Calculated properties

At the PBEsol+DMFT level, orthorhombic Li2NaRh3Sn3Zr3 (Imm2) (at 12 gigapascals) shows a long-time d-shell moment in the paramagnet (maximum over sites) of 0.036 μB and a max. d-shell μ_inst of 1.180 μB.

According to r²SCAN, orthorhombic intermetallic AuPdSn (Imm2) has a crystallographic density Dx of 11.68 g/cc, a ⟨dNN⟩ of 2.765 Å, a lattice constant a of 3.462 Å, a b-axis length of 4.185 Å, a c-axis length of 8.288 Å and an avg. NN distance at the Pd site (4 neighbors) of 2.755 Å.

At the GW (G0W0@r2SCAN) level, Hg2Cd3S5 (R3m) shows a computed band gap Eg of 1.11 eV.

According to LAK, orthorhombic ordered BaMg0.5Cd1.5Ge2 (C222) has a computed band gap Eg of 0.00 eV.